We ran MACE-MPA-0 (machine-learned potential) on trigonal BeMg2Se2Te (No. 156) and found that its polycrystalline shear modulus in the Voigt-Reuss-Hill approximation is 23.21 GPa, its Young's modulus (Voigt–Reuss–Hill average) is 60.95 GPa, its C11 is 93.20 GPa, its C12 is 38.98 GPa, its C13 is 30.39 GPa and its C33 is 102.9 GPa.
We ran HSE06 on Sn2ZrS4Te2 (P-3m1) (-0.75% uniaxial strain along [11-20]) and found that its density of states within about 0.2 eV of the Fermi energy is 0.181 states/eV per atom.